{"formula": "amorphous In-Zn-O with In:Zn = 1:3", "case": "In atom (with a share of the trapped electrons; neighbours O at 2.12, 2.17, 2.25 and 2.30 Å; nearest metal In at 2.85 Å; 4.11 Å from the defect) at interstitial H (charge -1; as a hydroxyl; nearest metals Zn at 2.5 Å, In at 2.5 Å, Zn at 2.6 Å, In at 2.7 Å and Zn at 2.7 Å)", "xc": "r2SCAN ΔSCF", "remark": "not checked against measurements; a learned potential made the glass; it may ionize in a larger cell; metals trap two of the electrons, and in HSE06 such forms are almost never as stable as charge +1; without the cell's charged background, about 0.2 eV higher per unit of positive charge", "core-level In 3d binding-energy shift (relative to its element's mean in the defect-free film) [eV]": -0.64}